crystal	space group	functional	result
PtAs	P6_3/mmc, no. 194	DFT (r2SCAN)	density of states within about 0.2 eV of the Fermi energy 0.477 states/eV per atom; mean Fermi speed 6.639 10⁵ m/s; Voigt–Reuss–Hill shear modulus 22.87 GPa; Young's modulus (Voigt–Reuss–Hill average) 65.42 GPa; stiffness matrix element C11 191.4 GPa; stiffness matrix element C12 131.5 GPa
Sn3Ge2Si	P3m1, no. 156	DFT (r2SCAN)	formation energy 0.1 eV/atom